Within PBEsol, a neutral Al antisite on the Si site (Al_{Si}) in SiAl7 (space group P4/mmm) (32-atom cell) is found to have a density of states within about 0.4 eV of the Fermi energy of 0.369 states/eV per atom.

Co2AgCu intermetallic (space group P1) was studied in PBEsol, where its density of states within about 0.4 eV of the Fermi energy equals 0.971 states/eV per atom, its spin polarization near the Fermi level equals -65.55 % and its largest single-site spin moment (m_max) equals 1.665 Bohr magnetons.

Within PBE, Ta2Co intermetallic (space group I4/mcm) (under -1% of biaxial strain in the (001) plane) is found to have a density of states within about 0.4 eV of the Fermi energy of 0.919 states/eV per atom.

monoclinic Cr5Te8 was studied in LDA, where its density of states within about 0.4 eV of the Fermi energy equals 0.443 states/eV per atom, its spin polarization near the Fermi level equals 56.35 % and its largest single-site spin moment (m_max) equals 2.925 Bohr magnetons.

2H-tantalum disulphide was studied in PBE+D3(BJ) (remark: doubtful), where its density of states within about 0.4 eV of the Fermi energy equals 0.616 states/eV per atom.

A substitutional Sb impurity at the vanadium site (Sb_{V}) in VNbCN (space group R3m) (25% Sb) was studied in r2SCAN, where its density of states within about 0.4 eV of the Fermi energy equals 0.405 states/eV per atom.

A substitutional Ni impurity at the Co site (Ni_{Co}) in L21 MnCo2Ge (25% Ni) was studied in PBE, where its density of states within about 0.4 eV of the Fermi energy equals 0.528 states/eV per atom, its total spin magnetic moment of the cell equals 10.26 Bohr magnetons and its largest single-site spin moment (m_max) equals 3.230 Bohr magnetons.

Pt substituting for Ni in NiMg (space group Pm-3m) (1 in 16) was studied in r2SCAN+rVV10, where its density of states within about 0.4 eV of the Fermi energy equals 0.441 states/eV per atom.